According to r2SCAN-L, a N-for-C substitution (NC) (site 1 of 6) in C<sub>6</sub>Hf<sub>4</sub>NbTi (No. 156) (substituted fraction x = 1/24) has a density of states within about 0.4 eV of the Fermi level of 0.190 states/eV per atom.
At the r2SCAN+D3(BJ)-ATM level, the (001) surface plane of In<sub>2</sub>O<sub>5</sub>V (No. 63) (film 5.1 angstroms in thickness) shows a surface energy of 1.41 J/m2.